DFT results

When solid Zr(hmds)(C5H5)Cl2 (molecular crystal, space group P-1, 2 formula units per primitive cell, hypothetical packing copied from the Ti analogue) is calculated with r²SCAN+rVV10//rev-vdW-DF2 (remark: the same calculation in rev-vdW-DF2 missed its lab check on differences between like compounds), the sublimation energy excluding zero-point and thermal contributions is 123.4 kJ mol⁻¹ and the ΔH_sub(298 K) estimated as ΔE_static − 2RT is 118.5 kJ mol⁻¹.
When solid C12H32N4Si (SMILES CC(C)N[Si](NC(C)C)(NC(C)C)NC(C)C) (molecular crystal, space group C2, 1 formula unit per primitive cell) is calculated with r²SCAN+rVV10//rev-vdW-DF2 (remark: the same calculation in rev-vdW-DF2 missed its lab check on differences between like compounds), the sublimation energy excluding zero-point and thermal contributions is 138.5 kJ mol⁻¹ and the sublimation enthalpy ΔH_sub at 298 K is 132.7 kJ mol⁻¹.
When solid Mn(SiCl3)(CO)5 (molecular crystal, space group P21/c, 8 formula units per primitive cell) is calculated with rev-vdW-DF2 (remark: this method missed its lab check on differences between like compounds; this functional's sublimation energies depend on the pseudopotentials), the sublimation energy excluding zero-point and thermal contributions is 89.4 kJ mol⁻¹, the sublimation enthalpy ΔH_sub at 298 K is 83.4 kJ mol⁻¹, the static sublimation energy without molecular relaxation is 91.0 kJ mol⁻¹ and the ΔE_relax (isolated molecule, crystal geometry → optimized geometry) is -1.6 kJ mol⁻¹.
When solid Zr(C5H4Me)2Cl2 (molecular crystal, space group Pnma, 4 formula units per primitive cell, hypothetical packing copied from the Hf analogue) is calculated with r²SCAN+rVV10//rev-vdW-DF2 (remark: the same calculation in rev-vdW-DF2 missed its lab check on differences between like compounds), the sublimation energy excluding zero-point and thermal contributions is 127.7 kJ mol⁻¹ and the sublimation enthalpy ΔH_sub at 298 K is 122.6 kJ mol⁻¹.